First-principles data

- Ag5Cu4 in P-3m1, (10-10) surface plane, 9.6 Å thick film: r2SCAN mean nearest-neighbor separation 2.608 angstrom, geometric slab thickness excluding atomic radii 9.638 angstrom, closest atom–atom distance 2.420 angstrom
- Cu3In in P63/mmc, (0001) surface plane, 8.6 Å thick film: r2SCAN mean nearest-neighbor separation 2.607 angstrom, geometric slab thickness excluding atomic radii 7.071 angstrom, closest atom–atom distance 2.567 angstrom
- Ta2MoPd in P4/mmm, (110) surface plane, 11.4 Å thick film: r2SCAN mean nearest-neighbor separation 2.680 angstrom, geometric slab thickness excluding atomic radii 9.055 angstrom, closest atom–atom distance 2.632 angstrom
- MoRuAl in I4mm, (110) surface, 8.3 Å film: r2SCAN mean nearest-neighbor separation 2.546 angstrom, geometric slab thickness excluding atomic radii 6.524 angstrom, closest atom–atom distance 2.527 angstrom